crystal  system  method  remark  result
a-GaZnO (Ga:Zn = 5:1)  H atom (neighbours Zn at 1.73 Å (which has 3 O), Ga at 1.81 Å (3 O); nearest O at 2.55 and 2.77 Å) at an O vacancy holding one H (charge 0; as H on metal; the missing O was bonded to 2 Ga and 1 Zn; nearest metals Ga at 1.6 Å, Ga at 1.9 Å, Zn at 2.3 Å, Ga at 3.0 Å and Ga at 3.3 Å)  LAK on r2SCAN geometries  a learned potential made the glass; this form is never the stable one in HSE06  s-channel spin population in the atom's projector augmented-wave sphere 0.065 electrons
a-InGaO (In:Ga = 1:5)  O atom (neighbours Ga at 1.87 Å (which has 4 O), Ga at 1.87 Å (4 O), Ga at 2.27 Å (5 O); 2.55 Å from the defect) at an O vacancy holding one H (charge 0; as H on metal; the missing O was bonded to 3 Ga; nearest metals Ga at 2.1 Å, Ga at 2.3 Å, Ga at 2.5 Å, Ga at 3.2 Å and In at 3.4 Å)  LAK on r2SCAN geometries  a learned potential made the glass; this form is never the stable one in HSE06  s-channel spin population in the atom's projector augmented-wave sphere 0.009 electrons; spin-up minus spin-down p occupancy of the atom's PAW sphere 0.065 electrons
underdense amorphous InGaZnO4 of density 5.53 g/cm³  O atom (neighbours Ga at 1.92 Å (which has 4 O), Zn at 1.97 Å (4 O), Zn at 2.04 Å (3 O), In at 2.17 Å (5 O); 3.02 Å from the defect) at an O vacancy with one H 2.6 Å away (charge 0; as H on metal; the missing O was bonded to 1 Ga and 3 Zn; the metals nearest to the vacant site are Ga at 2.0 Å, Zn at 2.3 Å, Zn at 2.6 Å, Zn at 2.8 Å and Zn at 3.3 Å)  HSE06 on r2SCAN geometries  a learned potential made the glass; the structure isn't a minimum in HSE06; it may ionize in a larger cell; this form is never the stable one in HSE06  s-channel spin population in the atom's projector augmented-wave sphere 0.011 electrons; spin-up minus spin-down p occupancy of the atom's PAW sphere 0.037 electrons
non-crystalline In–Ga–Zn oxide with [In]:[Ga]:[Zn] = 5:1:6  Ga atom (neighbours O at 1.81, 1.89 and 1.89 Å; H at 1.62 Å; nearest metal In at 3.04 Å; 1.62 Å from the defect) at an O vacancy holding one H (charge 0; as H on metal; the missing O was bonded to 1 In, 1 Ga and 1 Zn; nearest metals Ga at 2.0 Å, In at 2.1 Å, Zn at 2.5 Å, Zn at 3.3 Å and Zn at 3.7 Å)  HSE06 on r2SCAN geometries  a learned potential made the glass; it may ionize in a larger cell; this form is never the stable one in HSE06  s-channel spin population in the atom's projector augmented-wave sphere 0.009 electrons; spin-up minus spin-down p occupancy of the atom's PAW sphere 0.017 electrons; on-site d spin population (PAW sphere) 0.003 electrons